First-principles data

At the rev-vdW-DF2 level, the band of the umbrella of CH3 bonded to Si (3 modes per cell) at the reacting site before the step O-SiMe3* + Al2Me6 → O-Al2Me5* + SiMe4 (earlier: SiMe3(NMe2) binds at O-H and loses NMe2 as HNMe2) on α-cristobalite SiO2(101) slab bearing 4.9 single silanols (≡Si-OH) per square nanometer of surface (1.6 nm² per periodic cell) (remark: not checked against measurements) shows a surface-normal component of the infrared intensity per cell of 19 km/mol. At the r2SCAN+rVV10 level, the band of the symmetric C-H stretch of CH2 bonded to C and Zn (mixed with the C-H stretch of CH3 bonded to C; one mode per cell) at the reacting site after the step ZnEt2 → ZnEt* + Et* on p(2×2)-O on Ru(0001) at a quarter monolayer in hcp hollows (1.0 nm² per periodic cell) (remark: not checked against measurements; the product may have lower forms) shows a surface-normal component of the infrared intensity per cell of 7.8 km/mol. At the DFT (PBEsol) level, the band of the antisymmetric Si-C stretch of C bonded to four Si (mixed with the rock of SiH2 bonded to C and Cl; the higher in wavenumber of 2 such; one mode per cell) at the reacting site after the step SiH2Cl2(g) → SiH2Cl* + Cl* (at the two atoms of one dimer (bare Si and bare C)) on Si(001)-(2×1) surface terminated with hydrogen except at the reaction site (2.4 nm² per periodic cell) (remark: not checked against measurements; the product may have lower forms) shows a surface-normal component of the infrared intensity per cell of 0.1 km/mol. According to rev-vdW-DF2, the band of the skeletal bend at CH bonded to two C and Ru (mixed with the antisymmetric Ru-C stretch of CH bonded to two C and Ru; 2 modes per cell) at the reacting site after the step O-H* + RuCp2 → O-Ru(C5H5)* + CpH on hydroxylated m-HfO2(-111) with 2.3 terminal and 2.3 bridging OH groups per nm² (1.3 nm² per periodic cell) (remark: not checked against measurements; the product may have lower forms) has a surface-normal component of the infrared intensity per cell of 8.2 km/mol. At the rev-vdW-DF2 level, the band of the Ga-O stretch of OH bonded to Ga (the higher in wavenumber of 2 such; one mode per cell) at the reacting site before the step O-HfCl3* + H2O → O-HfCl2(OH)* + HCl (earlier: HfCl4 binds at O-H and loses Cl as HCl) on amorphous InGaZnO4 with 6.9 OH per nm² (1.2 nm² cell) (remark: not checked against measurements; one small patch, and a learned potential made the glass; other bonds also changed, which the equation doesn't show) shows a surface-normal component of the infrared intensity per cell of 7.1 km/mol. According to DFT (PBEsol), the band of the N-H stretch of weakly hydrogen-bonded NH2 bonded to Si (one mode per cell) at the reacting site after the step N-H* + HfI4 → N-HfI3* + HI on β-Si3N4(0001) (NH2: 6.0 nm⁻², NH: 6.0 nm⁻²) (1.5 nm² per periodic cell) (remark: not checked against measurements; the product may have lower forms; rough, from few k-points) has an infrared intensity per cell, sum of the two in-plane polarizations of 100 km/mol.